We ran r²SCAN shifted to the HSE06 gap on RbNaZn3O4 (Cm) and found that its onset of direct absorption at 1 per μm is 2.98 eV, its calculated onset above band gap is 0.05 eV, its onset of direct absorption at 10 per μm is 3.88 eV, its direct absorption at 589 nm is 0.00 per μm and its efficiency of an ideal solar cell 0.5 μm thick by direct absorption is 4.8 %.
We ran r²SCAN+U shifted to the HSE06 gap on ordered Ba0.25Sr0.75CoO3 (P1, #1) and found that its onset of direct absorption at 1 per μm is 3.02 eV, its calculated onset above band gap is 0.27 eV, its onset of direct absorption at 10 per μm is 3.21 eV, its direct absorption at 589 nm is 0.00 per μm and its efficiency of an ideal solar cell 0.5 μm thick by direct absorption is 4.5 %.
We ran r²SCAN+rVV10 shifted to the HSE06 gap on meridianiite (MgSO4·11H2O) and found that its onset of direct absorption at 1 per μm is 7.64 eV, its calculated onset above band gap is 0.54 eV, its onset of direct absorption at 10 per μm is 9.05 eV, its direct absorption at 589 nm is 0.00 per μm and its efficiency of an ideal solar cell 0.5 μm thick by direct absorption is 0.0 %.
When NaTl2CeI6 (R3, #146) is calculated with r²SCAN+U shifted to the HSE06 gap, the onset of direct absorption at 1 per μm is 4.34 eV, the calculated onset above band gap is 0.46 eV, the onset of direct absorption at 10 per μm is 5.57 eV, the direct absorption at 589 nm is 0.00 per μm and the efficiency of an ideal solar cell 0.5 μm thick by direct absorption is 0.0 %.